At the MACE-MPA-0 (machine-learned potential) level, tetragonal ordered Cd0.25Zn0.75O (No. 115) shows a second-order elastic constant C44 of 46.32 GPa, a Poisson's ratio (Hill) of 0.371, a longitudinal acoustic velocity (polycrystalline average) of 5.239 km s⁻¹, a transverse elastic wave velocity in the polycrystal of 2.371 km s⁻¹ and a Debye temperature from elastic constants of 334.7 K.